1. non-crystalline Zr2Al2O7, one Ar atom: transition-state theory on rev-vdW-DF2 on r2SCAN+rVV10 geometries (remark: not checked against measurements; a learned potential made the glass; uncertain by an order of magnitude or more; a real film may be far more permeable; in some cells a lower path may be missing, or one of the path's saddles is unconfirmed, so the barrier may be too low) log10 P (P in mol m⁻¹ s⁻¹ Pa⁻¹, dilute gas, 25 °C, median of 5 cells) -109.5, log10 P (P in mol m⁻¹ s⁻¹ Pa⁻¹, dilute gas, 200 °C, median of 5 cells) -74.4, log10 P (P in mol m⁻¹ s⁻¹ Pa⁻¹, dilute gas, 400 °C, median of 5 cells) -56.6
2. amorphous ZnSnO3, one Ne atom: transition-state theory on rev-vdW-DF2 on r2SCAN+rVV10 geometries (remark: not checked against measurements; a learned potential made the glass; uncertain by an order of magnitude or more; a real film may be far more permeable; in some cells the energy may include a settling of the glass, or the gas only turns or shifts at the saddle) log10 P (P in mol m⁻¹ s⁻¹ Pa⁻¹, dilute gas, 25 °C, median of 3 cells) -52.8, log10 P (P in mol m⁻¹ s⁻¹ Pa⁻¹, dilute gas, 200 °C, median of 3 cells) -38.5, log10 P (P in mol m⁻¹ s⁻¹ Pa⁻¹, dilute gas, 400 °C, median of 3 cells) -31.2
3. non-crystalline Ta3N5, one H2 molecule, at one cell's bottleneck, in a ring of 4 Ta and 4 N atoms, centred 1.9 Å from the nearest atom of the undisturbed glass, closest contact H to N 1.90 Å: transition-state theory on r2SCAN+rVV10 (remark: not checked against measurements; a learned potential made the glass; bonds of the glass change; for the intact gas, which may also react with the glass; uncertain by an order of magnitude or more; a real film may be far more permeable) base-10 logarithm of the gas permeability of that cell in mol/(m·s·Pa) at 25 °C in the dilute limit -41.7, base-10 logarithm of the gas permeability of that cell in mol/(m·s·Pa) at 200 °C in the dilute limit -31.4, base-10 logarithm of the gas permeability of that cell in mol/(m·s·Pa) at 400 °C in the dilute limit -26.1
4. non-crystalline Sc2O3, one He atom: transition-state theory on PBE0-D3(BJ) on r2SCAN+rVV10 geometries (remark: not checked against measurements; a learned potential made the glass; uncertain by an order of magnitude or more; a real film may be far more permeable; in some cells a lower path may be missing) log10 P (P in mol m⁻¹ s⁻¹ Pa⁻¹, dilute gas, 25 °C, median of 5 cells) -42.6, log10 P (P in mol m⁻¹ s⁻¹ Pa⁻¹, dilute gas, 200 °C, median of 5 cells) -31.8, log10 P (P in mol m⁻¹ s⁻¹ Pa⁻¹, dilute gas, 400 °C, median of 5 cells) -26.4
5. amorphous Y2Si2O7, one triplet O2 molecule, at one cell's bottleneck, in a ring of 2 Y, 3 Si and 5 O atoms, centred 1.61 Å from the nearest atom of the undisturbed glass, closest contact O to O 2.32 Å: transition-state theory on r2SCAN+rVV10 (remark: not checked against measurements; a learned potential made the glass; bonds of the glass change; the search can miss sites where the gas takes an electron or reacts; a lower path may be missing; uncertain by an order of magnitude or more; a real film may be far more permeable) base-10 logarithm of the gas permeability of that cell in mol/(m·s·Pa) at 25 °C in the dilute limit -68.6, base-10 logarithm of the gas permeability of that cell in mol/(m·s·Pa) at 200 °C in the dilute limit -49.1, base-10 logarithm of the gas permeability of that cell in mol/(m·s·Pa) at 400 °C in the dilute limit -39.1, base-10 logarithm of the gas permeability of that cell in mol/(m·s·Pa) at 900 °C in the dilute limit -29.0
6. amorphous As2Se3, one HF molecule: transition-state theory on r2SCAN on r2SCAN+rVV10 geometries (remark: not checked against measurements; a learned potential made the glass; uncertain by an order of magnitude or more; a real film may be far more permeable; in some cells a lower path may be missing, or the gas only turns or shifts at the saddle) log10 P (P in mol m⁻¹ s⁻¹ Pa⁻¹, dilute gas, 200 °C, median of 5 cells) -18.8, log10 P (P in mol m⁻¹ s⁻¹ Pa⁻¹, dilute gas, 400 °C, median of 5 cells) -17.5
7. non-crystalline Na2Si2O5, one He atom: transition-state theory on r2SCAN+rVV10 (remark: not checked against measurements; a learned potential made the glass; uncertain by an order of magnitude or more; a real film may be far more permeable; in some cells the top is approximate, as no saddle converged) log10 P (P in mol m⁻¹ s⁻¹ Pa⁻¹, dilute gas, 25 °C, median of 5 cells) -23.0, log10 P (P in mol m⁻¹ s⁻¹ Pa⁻¹, dilute gas, 200 °C, median of 5 cells) -19.2, log10 P (P in mol m⁻¹ s⁻¹ Pa⁻¹, dilute gas, 400 °C, median of 5 cells) -17.2
8. a-SiOₓ (x = 1.75, Si40O70 model), one HF molecule: transition-state theory on r2SCAN+rVV10 (remark: not checked against measurements; the glass is a bond-switching model; may hold only below about 10^3 Pa; uncertain by an order of magnitude or more; a real film may be far more permeable; in some cells one of the path's saddles is unconfirmed, so the barrier may be too low) log10 P (P in mol m⁻¹ s⁻¹ Pa⁻¹, dilute gas, 25 °C, median of 5 cells) -17.3
9. fluorinated silicate glass (SiOF) containing 7 at.% F (Si36F8O68 cell), one HCl molecule, at one cell's bottleneck, in a ring of 10 Si and 10 O atoms, centred 1.74 Å from the nearest atom of the undisturbed glass, closest contact H to O 1.82 Å: transition-state theory on r2SCAN+rVV10 (remark: not checked against measurements; the glass is a bond-switching model; uncertain by an order of magnitude or more; a real film may be far more permeable) base-10 logarithm of the gas permeability of that cell in mol/(m·s·Pa) at 200 °C in the dilute limit -26.7, base-10 logarithm of the gas permeability of that cell in mol/(m·s·Pa) at 400 °C in the dilute limit -23.3, base-10 logarithm of the gas permeability of that cell in mol/(m·s·Pa) at 900 °C in the dilute limit -19.7
10. non-crystalline GeO2, one N2 molecule, at one cell's bottleneck, in a ring of 8 Ge and 8 O atoms, centred 1.38 Å from the nearest atom of the undisturbed glass, closest contact N to O 2.63 Å: transition-state theory on r2SCAN+rVV10 (remark: not checked against measurements; a learned potential made the glass; bonds of the glass change; uncertain by an order of magnitude or more; a real film may be far more permeable) base-10 logarithm of the gas permeability of that cell in mol/(m·s·Pa) at 25 °C in the dilute limit -37.9, base-10 logarithm of the gas permeability of that cell in mol/(m·s·Pa) at 200 °C in the dilute limit -29.4, base-10 logarithm of the gas permeability of that cell in mol/(m·s·Pa) at 400 °C in the dilute limit -25.1
11. non-crystalline GeS2, one CO2 molecule, at one cell's bottleneck, in a ring of 10 Ge and 10 S atoms, centred 2.76 Å from the nearest atom of the undisturbed glass, closest contact O to S 2.96 Å: transition-state theory on r2SCAN+rVV10 (remark: not checked against measurements; a learned potential made the glass; may hold only below about 10^5 Pa; uncertain by an order of magnitude or more; a real film may be far more permeable) base-10 logarithm of the gas permeability of that cell in mol/(m·s·Pa) at 25 °C in the dilute limit -14.0
12. non-crystalline In2O3, one H2 molecule: transition-state theory on r2SCAN on r2SCAN+rVV10 geometries (remark: not checked against measurements; a learned potential made the glass; for the intact gas, which may also react with the glass; uncertain by an order of magnitude or more; a real film may be far more permeable; in some cells a lower path may be missing, or the barrier is only a lower bound for its path) log10 P (P in mol m⁻¹ s⁻¹ Pa⁻¹, dilute gas, 25 °C, median of 5 cells) -51.8, log10 P (P in mol m⁻¹ s⁻¹ Pa⁻¹, dilute gas, 200 °C, median of 5 cells) -37.7, log10 P (P in mol m⁻¹ s⁻¹ Pa⁻¹, dilute gas, 400 °C, median of 5 cells) -30.6
13. amorphous TiSi2O6, one CO molecule, at one cell's bottleneck, in a ring of 3 Ti, 4 Si and 7 O atoms, centred 1.93 Å from the nearest atom of the undisturbed glass, closest contact C to O 2.40 Å: transition-state theory on r2SCAN+rVV10 (remark: not checked against measurements; a learned potential made the glass; uncertain by an order of magnitude or more; a real film may be far more permeable) base-10 logarithm of the gas permeability of that cell in mol/(m·s·Pa) at 25 °C in the dilute limit -28.8, base-10 logarithm of the gas permeability of that cell in mol/(m·s·Pa) at 200 °C in the dilute limit -23.8, base-10 logarithm of the gas permeability of that cell in mol/(m·s·Pa) at 400 °C in the dilute limit -21.2, base-10 logarithm of the gas permeability of that cell in mol/(m·s·Pa) at 900 °C in the dilute limit -18.4
14. non-crystalline HfAl2O5, one Ar atom: transition-state theory on r2SCAN+rVV10 (remark: not checked against measurements; a learned potential made the glass; uncertain by an order of magnitude or more; a real film may be far more permeable; in some cells the top is approximate, as no saddle converged, or one of the path's saddles is unconfirmed, so the barrier may be too low, or a lower path may be missing) log10 P (P in mol m⁻¹ s⁻¹ Pa⁻¹, dilute gas, 25 °C, median of 5 cells) -103.4, log10 P (P in mol m⁻¹ s⁻¹ Pa⁻¹, dilute gas, 200 °C, median of 5 cells) -70.5, log10 P (P in mol m⁻¹ s⁻¹ Pa⁻¹, dilute gas, 400 °C, median of 5 cells) -53.8
15. non-crystalline La2Si2O7, one He atom, at one cell's bottleneck, in a ring of 3 La, 1 Si and 4 O atoms, centred 1.87 Å from the nearest atom of the undisturbed glass, closest contact He to O 2.09 Å: transition-state theory on r2SCAN+rVV10 (remark: not checked against measurements; a learned potential made the glass; uncertain by an order of magnitude or more; a real film may be far more permeable) base-10 logarithm of the gas permeability of that cell in mol/(m·s·Pa) at 25 °C in the dilute limit -32.7, base-10 logarithm of the gas permeability of that cell in mol/(m·s·Pa) at 200 °C in the dilute limit -25.5, base-10 logarithm of the gas permeability of that cell in mol/(m·s·Pa) at 400 °C in the dilute limit -21.9, base-10 logarithm of the gas permeability of that cell in mol/(m·s·Pa) at 900 °C in the dilute limit -18.2
16. amorphous LaAlO3, one Ne atom, at one cell's bottleneck, in a ring of 2 Al, 2 La and 4 O atoms, centred 1.35 Å from the nearest atom of the undisturbed glass, closest contact Ne to O 2.32 Å: transition-state theory on r2SCAN+rVV10 (remark: not checked against measurements; a learned potential made the glass; bonds of the glass change; the top is approximate, as no saddle converged; uncertain by an order of magnitude or more; a real film may be far more permeable) base-10 logarithm of the gas permeability of that cell in mol/(m·s·Pa) at 25 °C in the dilute limit -47.5, base-10 logarithm of the gas permeability of that cell in mol/(m·s·Pa) at 200 °C in the dilute limit -35.2, base-10 logarithm of the gas permeability of that cell in mol/(m·s·Pa) at 400 °C in the dilute limit -28.9